The complex formed by Mg substituting for Zr and Cl substituting for O (Mg_Zr–Cl_O) in monoclinic ZrO2 (charge -2, spin 1/2, on the O site with 3 Zr at a mean 2.09 Å, about C1 symmetry, nucleus: Zr with 7 O at 2.03 to 2.28 Å, 3.98 Å from the atom with the most spin) was studied in PBEsol on HSE06 geometries (remark: not checked against measurements), where its ⁹¹Zr nuclear quadrupole coupling constant (NQCC) equals -27.9 MHz.